| compound | symmetry | theory | remark | electron effective mass [mₑ] |
|---|---|---|---|---|
| NaNbO4Rb2 | I-42m, tetragonal | PBEsol | - | 0.61 |
| BaFTe2Y | P4/mmm, tetragonal | HSE06 | - | 0.27 |
| La6MoS12 | R-3, rhombohedral | PBEsol | doubtful | 0.89 |
| BaSe6W2 | C2/m, monoclinic | LDA | - | 0.39 |
| Ba2Cl6Mg | P-62m, hexagonal | TASK | - | 0.59 |
| AsAuKRb | Ama2, orthorhombic | PBEsol | - | 0.32 |
| Pb5SSeTe3 | R3m, rhombohedral | MS1 | - | 0.14 |
| BaSr3Ca4Sb4 | Amm2 | r2SCAN | doubtful: the gap is so narrow that the bands may be inverted | 0.28 |